Simulation summary

a-SiO2 in the dried state (surface concentration of free OH: 1.4/nm²) with Si sites that are strained and exposed, reaction [C6H5N]H* + Hf(NMe2)4 → [C6H5N]Hf(NMe2)3* + HNMe2 (Hf(NMe2)4 = tetrakis(dimethylamido)hafnium) at a full inhibitor layer of aniline (bound by aniline → C6H6N* + H*; 1.4 per nm²), lateral cell area: 1.45 nm² / rev-vdW-DF2//r2SCAN+rVV10 (remark: not checked against measurements; a higher saddle may lie on the way; an unconfirmed saddle; one patch of a glass that a learned potential made; the slab has a lower form) / saddle-point energy relative to the isolated reactants -0.20 eV / activation barrier from the adsorbed state 1.43 eV
clean (100)-oriented TiN surface, SiH3(NSi2H6) adsorbed on a full inhibitor layer of aniline (bound by aniline → C6H6N* + ½ H2; 4.5 per nm²), less one molecule per cell,, lateral cell area: 1.78 nm² / r2SCAN+rVV10 (remark: not checked against measurements) / adsorption energy for molecular (undissociated) adsorption, negative if favourable -1.21 eV
bare amorphous HfO2, reaction Ru(dmbd)(CO)3 → RuC9H10O3* (in which its C bonds to the surface's O; Ru(dmbd)(CO)3 = tricarbonyl(2,3-dimethylbutadiene)ruthenium), 1.19 nm² cell, gas at 10 Pa / transition-state theory on ωB97M-V//r2SCAN+rVV10 (remark: r2SCAN+rVV10 missed its lab check on sticking probabilities; one patch of a glass that a learned potential made) / activation energy of the reaction from the adsorbed state, from the local Arrhenius slope at 250 °C 0.70 eV / decadic logarithm of the rate coefficient in s⁻¹ for reaction out of the adsorbed state at 250 °C 5.0 / log10 of the backward rate constant (s⁻¹) at 250 °C 6.0 / lg(rf / s⁻¹) per site, reverse reaction excluded, T = 250 °C 2.4
bare Mo(110) surface, reaction [C7H5O2]* + MoCl5 → Cl* + [C7H5O2]MoCl4* at a full inhibitor layer of benzoic acid (bound by PhCOOH → C7H5O2* + ½ H2; 2.0 per nm²), cell footprint 1.54 nm², gas pressure set to 10 Pa / transition-state theory on rev-vdW-DF2//r2SCAN+rVV10 (remark: not checked against measurements; a higher saddle may lie on the way; no saddle was found; the products lie above the transition state; with estimated vibrations) / lg(rf / s⁻¹) per site, reverse reaction excluded, T = 400 °C 4.1
bare Rh(111), MoO2Cl2 adsorbed on a full inhibitor layer of aniline (bound by aniline → C6H6N* + ½ H2; 3.0 per nm²), 0.99 nm² cell / rev-vdW-DF2//r2SCAN+rVV10 (remark: not checked against measurements; its electronic state is in doubt; r2SCAN+rVV10's magnetism here may be an artefact) / adsorption energy for molecular (undissociated) adsorption, negative if favourable -0.87 eV
amorphous TiO2 with 4.1 OH per nm², carrying the product of O-H* + MoOCl4 → O-MoOCl3* + HCl, reaction MoOCl3* + H2 → MoHCl3(OH)*, 1.46 nm² cell, gas at 10 Pa / transition-state theory on ωB97M-V//r2SCAN+rVV10 (remark: not checked against measurements; one patch of a glass that a learned potential made; the product can fall back, so it assumes a further step that takes 1 s; with estimated vibrations) / log10 of the net rate per site in s⁻¹ at 150 °C, for this reaction in the absence of competing ones -18.9 / log10 of the net rate per site in s⁻¹ at 250 °C, for this reaction in the absence of competing ones -16.1 / log10 of the net rate per site in s⁻¹ at 350 °C, for this reaction in the absence of competing ones -15.1 / log10 of the net rate per site in s⁻¹ at 450 °C, for this reaction in the absence of competing ones -14.4
bare Ru(0001) surface, reaction Ru(tmm)(CO)3 → C7H5O3Ru* + H* (by C-H scission; Ru(tmm)(CO)3 = tricarbonyl(trimethylenemethane)ruthenium) at a full inhibitor layer of 1-octanethiol (bound by OctSH → C8H17S* + ½ H2; 5.7 per nm²), less one molecule per cell,, cell footprint 1.57 nm², gas pressure set to 10 Pa / transition-state theory on r2SCAN+rVV10 (remark: not checked against measurements; a higher saddle may lie on the way; from a constrained structure, not a true saddle; the inhibitors move aside, over an unknown barrier; the reference layer relaxed to a lower form; the top may be a constrained point on the way into the layer; with estimated vibrations) / log10 of the forward prefactor in s⁻¹ at 250 °C, with the adsorbed state as the initial state 12.1 / decadic logarithm of the rate coefficient in s⁻¹ for reaction out of the adsorbed state at 250 °C -2.6
bare W(110) surface, reaction [C4H10Si]H* + Hf(NMe2)4 → [C4H10Si]Hf(NMe2)3* + HNMe2 (Hf(NMe2)4 = tetrakis(dimethylamido)hafnium) at a full inhibitor layer of butylsilane (bound by SiH3(nBu) → SiC4H11* + ½ H2; 4.7 per nm²), cell footprint 1.48 nm², gas pressure set to 10 Pa / transition-state theory on r2SCAN+rVV10 (remark: not checked against measurements; from a constrained structure, not a true saddle; the final products' energy is unknown; with estimated vibrations) / log10 of the net rate per site in s⁻¹ at 150 °C, for this reaction in the absence of competing ones -57.6 / log10 of the net rate per site in s⁻¹ at 250 °C, for this reaction in the absence of competing ones -47.9 / log10 of the net rate per site in s⁻¹ at 350 °C, for this reaction in the absence of competing ones -41.3
wurtzite-structure (B4) CoO(0001) with 5.7 bridging OH per nm², standing in for the native oxide of cobalt, reaction O-H* + MoO2Cl2 → O-MoO2Cl* + HCl at a full inhibitor layer of 3-hexyne (bound by hexyne + H* → C6H11*; 2.8 per nm²), cell footprint 1.40 nm², gas pressure set to 10 Pa / transition-state theory on rev-vdW-DF2//r2SCAN+rVV10 (remark: not checked against measurements; a higher saddle may lie on the way; an unconfirmed saddle; the separated products may be too high; this method nearly closes the oxide's gap; with estimated vibrations) / log10 of the net rate per site in s⁻¹ at 250 °C, for this reaction in the absence of competing ones -9.0 / log10 of the net rate per site in s⁻¹ at 400 °C, for this reaction in the absence of competing ones -7.2 / log10 of the net rate per site in s⁻¹ at 550 °C, for this reaction in the absence of competing ones -5.9
a-Ta2O5 with an OH site density of 4.7 sites/nm², reaction Ru(tmm)(CO)3 → Ru(tmm)(CO)2* + CO (Ru(tmm)(CO)3 = tricarbonyl(trimethylenemethane)ruthenium) at a full inhibitor layer of butylphosphonic acid (bound by BuPO3H2 + OH* → PC4H10O3* + H2O; 4.7 per nm²), cell footprint 1.27 nm², gas pressure set to 10 Pa / transition-state theory on r2SCAN+rVV10 (remark: not checked against measurements; a structure isn't fully relaxed; from a constrained structure, not a true saddle; one patch of a glass that a learned potential made; other bonds change too; the final products' energy is unknown; the inhibitors move aside, over an unknown barrier; the slab has a lower form; with estimated vibrations) / log10 of the net rate per site in s⁻¹ at 150 °C, for this reaction in the absence of competing ones -111.2 / log10 of the net rate per site in s⁻¹ at 250 °C, for this reaction in the absence of competing ones -90.1 / log10 of the net rate per site in s⁻¹ at 350 °C, for this reaction in the absence of competing ones -75.8
amorphous Al2O3 with 7.2 OH per nm², reaction C8H11O3Si* + H2 → C8H12O3Si + H* at a full inhibitor layer of trimethoxy(phenyl)silane (bound by SiPh(OMe)3 + H* → SiC8H11O2* + CH4O; 1.8 per nm²), 1.11 nm² cell / optB88-vdW//r2SCAN+rVV10 (remark: r2SCAN+rVV10 missed its lab check on layers' densities and losses; one patch of a glass that a learned potential made; other bonds change too; the slab has a lower form) / reaction energy with the products still adsorbed, referenced to the separated reactants 1.32 eV / reaction energy to the fully separated products, referenced to the separated reactants 3.33 eV / energy required to desorb the gaseous product 2.01 eV
(0001)-oriented wurtzite ZnO with a hydroxyl-terminated surface carrying 5.6 bridged OH groups/nm², HfCl4 adsorbed on a full inhibitor layer of (dimethylamino)trimethylsilane (bound by SiMe3(NMe2) + H* → SiC3H9* + C2H7N; 2.8 per nm²), less one molecule per cell,, lateral cell area: 1.44 nm² / rev-vdW-DF2//r2SCAN+rVV10 (remark: not checked against measurements; includes a rearrangement of the surface; the polar slab has an unscreened field) / adsorption energy for molecular (undissociated) adsorption, negative if favourable -3.16 eV
O-covered W(110) (θ = 0.5 ML, threefold hollow, 2×1) versus amorphous SiO2 (4.1 OH per nm²), initial uptake of RuO4 with no inhibitor, precursor partial pressure 10 Pa / transition-state theory on rev-vdW-DF2//r2SCAN+rVV10 (no better than guessing on published processes) (remark: this method missed its lab check on sticking probabilities; first steps on ideal surfaces, not a film's selectivity; one patch of a glass that a learned potential made; the limits are for a further step that takes 1 s or no time; the slab has a lower form; this approach missed its lab check on selectivity; uptake on O-covered W may be too high) / lower limit of log10 of the uptake rate on oxygen-covered tungsten over that on SiO2 at 150 °C 12.2 / lower limit of log10 of the uptake rate on oxygen-covered tungsten over that on SiO2 at 250 °C 10.7 / lower limit of log10 of the uptake rate on oxygen-covered tungsten over that on SiO2 at 350 °C 9.6 / upper limit of log10 of the uptake rate on oxygen-covered tungsten over that on SiO2 at 150 °C 24.7 / upper limit of log10 of the uptake rate on oxygen-covered tungsten over that on SiO2 at 250 °C 23.1 / upper limit of log10 of the uptake rate on oxygen-covered tungsten over that on SiO2 at 350 °C 21.9
hydroxylated hexagonal La2O3(0001), with 10.0 OH per nm², reaction O-H* + Ru(tmm)(CO)3 → O-Ru(CO)3(tmm·H)* (Ru(tmm)(CO)3 = tricarbonyl(trimethylenemethane)ruthenium), 1.20 nm² cell, gas at 10 Pa / transition-state theory on rev-vdW-DF2//r2SCAN+rVV10 (remark: this method missed its lab check on sticking probabilities; includes a rearrangement of the surface; the saddle may be that of another motion; the slab has a lower form; the surface has many forms, and lower ones may exist; with estimated vibrations) / decadic logarithm of the rate coefficient in s⁻¹ for reaction out of the adsorbed state at 250 °C 3.0
bare Cu(100) surface, MoCl5 adsorbed, lateral cell area: 1.01 nm² / RPBE//r2SCAN+rVV10 (remark: not checked against measurements) / adsorption energy for molecular (undissociated) adsorption, negative if favourable -1.52 eV
Si0.5Ge0.5(100), with OH on each dimer's Si and H on its Ge, on alternate sides of the row, reaction O-H* + MoO2Cl2 → O-MoO2Cl* + HCl at a full inhibitor layer of (dimethylamino)trimethylsilane (bound by SiMe3(NMe2) + H* → SiC3H9* + C2H7N; 3.3 per nm²), less one molecule per cell,, 1.22 nm² cell, gas at 10 Pa / transition-state theory on optB88-vdW//r2SCAN+rVV10 (remark: not checked against measurements; one random arrangement of the alloy; with estimated vibrations) / log10 of the net rate per site in s⁻¹ at 250 °C, for this reaction in the absence of competing ones 1.6 / log10 of the net rate per site in s⁻¹ at 400 °C, for this reaction in the absence of competing ones 1.0 / log10 of the net rate per site in s⁻¹ at 550 °C, for this reaction in the absence of competing ones 0.7
bare Co(0001), reaction C2H5O* → C2H5* + O* at a full inhibitor layer of ethanol (bound by EtOH → C2H5O* + ½ H2; 5.4 per nm²), 1.47 nm² cell / optB88-vdW//r2SCAN+rVV10 (remark: r2SCAN+rVV10 missed its lab check on layers' densities and losses; the products may lie far above their lowest places) / E_rxn, adsorbed final state 0.39 eV
Si(100)-2×1 fully covered by H–Si–Si–OH dimers with the same orientation along the row, reaction O-H* + HfCp(NMe2)3 → O-Hf(C5H5)(NMe2)2* + HNMe2 (HfCp(NMe2)3 = (cyclopentadienyl)tris(dimethylamido)hafnium), lateral cell area: 1.18 nm² / HSE06-D3(BJ)//r2SCAN+rVV10 (remark: r2SCAN+rVV10 missed its lab check on barriers) / activation barrier from the adsorbed state 0.06 eV / saddle-point energy relative to the isolated reactants -0.99 eV
amorphous MoO3 with 4.1 OH per nm² (a model of molybdenum's native oxide), reaction O-H* + Ru(tmm)(CO)3 → O-Ru(CO)3(tmm·H)* (Ru(tmm)(CO)3 = tricarbonyl(trimethylenemethane)ruthenium) at a full inhibitor layer of pyridine (bound by pyridine → C5H4N* + H*; 2.0 per nm²), 1.46 nm² cell, gas at 10 Pa / transition-state theory on r2SCAN+rVV10 (remark: not checked against measurements; a structure isn't fully relaxed; from a constrained structure, not a true saddle; its electronic state is in doubt; one patch of a glass that a learned potential made; the product can fall back, so it assumes a further step that takes 1 s; with estimated vibrations) / log10 of the net rate per site in s⁻¹ at 150 °C, for this reaction in the absence of competing ones -4.9 / log10 of the net rate per site in s⁻¹ at 250 °C, for this reaction in the absence of competing ones -6.6 / log10 of the net rate per site in s⁻¹ at 350 °C, for this reaction in the absence of competing ones -7.6
fully H-covered 4H-SiC(0001) with one adatom on each top Si site, tricarbonyl(trimethylenemethane)ruthenium adsorbed, lateral cell area: 0.98 nm² / r2SCAN+rVV10 (remark: on the hexagonally stacked one of this polytype's two terraces) / Δμz of the cell on adsorption, with z along the outward normal and positive meaning positive end outward 0.06 e Å / shift in the adsorption energy due to zero-point vibrations 0.01 eV / adsorption entropy from harmonic vibrational frequencies at 250 °C and 1 bar -168 J/(mol K)
(3 OH + 1 H2O) per 4 top Ga atoms on GaN(0001), reaction O-H* + MoO2Cl2 → O-MoO2Cl* + HCl, cell footprint 1.05 nm², gas pressure set to 10 Pa / transition-state theory on HSE06-D3(BJ)//r2SCAN+rVV10 (remark: not checked against measurements; other bonds change too; the polar slab has an unscreened field; the slab has a lower form) / Arrhenius activation energy for desorption of the gaseous product at 250 °C 0.34 eV / log10(k_des/s⁻¹) of the gaseous product at 250 °C 12.3
Cu2O(100) with a bridging-OH density of 5.6 nm⁻² (copper native-oxide model), holding the O-MoOCl3* left when MoOCl4 reacts with O-H* and releases HCl, reaction MoOCl3* + H2 → MoHCl3(OH)*, lateral cell area: 1.43 nm² / HSE06-D3(BJ)//r2SCAN+rVV10 (remark: not checked against measurements; its electronic state is in doubt; the precursor's own reaction is doubtful) / activation barrier from the adsorbed state 1.76 eV / saddle-point energy relative to the isolated reactants 1.64 eV / reaction energy with the products still adsorbed, referenced to the separated reactants 0.67 eV
a-InGaZnO4 with an OH site density of 6.9 sites/nm², reaction [C6H6N]* + Ru(tmm)(CO)3 → [C6H6N]Ru(tmm)(CO)2* + CO (Ru(tmm)(CO)3 = tricarbonyl(trimethylenemethane)ruthenium) at a full inhibitor layer of aniline (bound by aniline + OH* → C6H6N* + H2O; 4.3 per nm²), less one molecule per cell,, cell footprint 1.16 nm², gas pressure set to 10 Pa / transition-state theory on rev-vdW-DF2//r2SCAN+rVV10 (remark: not checked against measurements; a higher saddle may lie on the way; a spectator ligand has slipped on or left its metal; one patch of a glass that a learned potential made; the slab has a lower form; with estimated vibrations) / decadic logarithm of the rate coefficient in s⁻¹ for reaction out of the adsorbed state at 250 °C -18.3
amorphous Si3N4 with 4.3 NH2 and 4.3 NH per nm², reaction C9H22NO3Si* → C9H20O3Si + NH2* at a full inhibitor layer of (3-aminopropyl)triethoxysilane (bound by APTES → SiC9H22NO3* + H*; 1.7 per nm²), 1.16 nm² cell / transition-state theory on rev-vdW-DF2//r2SCAN+rVV10 (remark: r2SCAN+rVV10 missed its lab check on layers' densities and losses; its edge-sharing tetrahedra may be unusually reactive; one patch of a glass that a learned potential made; the slab has a lower form) / Arrhenius activation energy for the forward reaction (250 °C) 2.63 eV / log10 of the forward rate coefficient in s⁻¹ at 250 °C -12.8 / log10 of the backward rate constant (s⁻¹) at 250 °C -9.6 / Arrhenius activation energy for desorption of the gaseous product at 250 °C 0.95 eV / log10(k_des/s⁻¹) of the gaseous product at 250 °C 10.6
disordered RuO2 on Ru(0001) with an OH density of 3.8 nm⁻² (ruthenium native-oxide model), reaction C3H9Si* + H2O → C3H10OSi + H* at a full inhibitor layer of (dimethylamino)trimethylsilane (bound by SiMe3(NMe2) + H* → SiC3H9* + C2H7N; 2.5 per nm²), cell footprint 1.57 nm², gas pressure set to 10 Pa / transition-state theory on r2SCAN+rVV10 (remark: this method missed its lab check on layers' densities and losses; a higher saddle may lie on the way; a lower path may exist; one patch of a glass that a learned potential made; with estimated vibrations) / log10 of the forward prefactor in s⁻¹ at 250 °C, with the adsorbed state as the initial state 12.9 / decadic logarithm of the rate coefficient in s⁻¹ for reaction out of the adsorbed state at 250 °C -6.4
bare Pt(111) surface, tricarbonyl(trimethylenemethane)ruthenium adsorbed on a full inhibitor layer of acetic acid (bound by AcOH → C2H3O2* + ½ H2; 7.2 per nm²), lateral cell area: 1.67 nm² / optB88-vdW//r2SCAN+rVV10 (remark: not checked against measurements) / adsorption energy for molecular (undissociated) adsorption, negative if favourable -0.44 eV